Simulation summary

an O vacancy near the interface of SiO2 on Si3N4, 0.2 Å into the amorphous Si3N4 from interface 1
functional: TASK
remark: one site in one model; the carrier is trapped on other atoms nearby; the same calculation in HSE06 missed its lab check
thermodynamic transition level ε(0/-1) relative to the valence band maximum of amorphous Si3N4: 3.08 eV